Simulation summary

amorphous SiO₂ with 4.1 OH/nm², reaction O-H* + AlMe2(OiPr) → O-AlMe2* + iPrOH (AlMe2(OiPr) = isopropoxodimethylaluminium), 1.45 nm² periodic slab, gas held at 10 Pa by transition-state theory on HSE06-D3(BJ)//r2SCAN+rVV10 (remark: not checked against measurements; an upper limit; one patch of a glass that a learned potential made; the slab has a lower form) → Arrhenius activation energy for desorption of the gaseous product at 250 °C 0.78 eV, base-10 logarithm of the product desorption rate constant in s⁻¹ at 250 °C 9.5
amorphous Si₃N₄ surface with 4.3 NH₂ nm⁻² and 4.3 NH nm⁻², reaction NH2* + CF3C2H4SH → C3H4F3S* + NH3, 1.16 nm² periodic slab, gas held at 10 Pa by transition-state theory on rev-vdW-DF2//r2SCAN+rVV10 (remark: not checked against measurements; its edge-sharing tetrahedra may be unusually reactive; one patch of a glass that a learned potential made; the slab has a lower form) → Arrhenius activation energy for desorption of the gaseous product at 250 °C 0.40 eV, base-10 logarithm of the product desorption rate constant in s⁻¹ at 250 °C 10.9